## Pca2_1 HfO2 (011) slab in vacuum (8 cation layers), polar axis c, in-plane lattice relaxed, with areas as cut, with 1 × (OH⁻ added on the positive face and H⁺ added on the negative face) per 37 Å² cell
r²SCAN+rVV10 results
remark: not checked against measurements; sensitive to the arrangement of H
electron potential energy in vacuum outside the positive polar surface minus that outside the negative one: 1.02 eV

## Pca2_1 ZrO2 (001) slab in vacuum (6 cation layers), c as the polar axis, negative surface decorated with H⁺ and positive surface with OH⁻, 1 of each per 1×2 cell of area 53 Å²
PBEsol on r²SCAN+rVV10 geometries results
remark: not checked against measurements; sensitive to the arrangement of H
electron potential energy in vacuum outside the positive polar surface minus that outside the negative one: 1.15 eV

## Pca2_1 Hf0.5Zr0.5O2 (011) slab in vacuum (8 cation layers), polar axis c, Hf and Zr in alternate planes, at +1.5% biaxial strain, with 1 × (OH⁻ added on the positive face and H⁺ added on the negative face) per 39 Å² cell
PBEsol on r²SCAN+rVV10 geometries results
remark: not checked against measurements; sensitive to the arrangement of H
electron potential energy in vacuum outside the positive polar surface minus that outside the negative one: 1.29 eV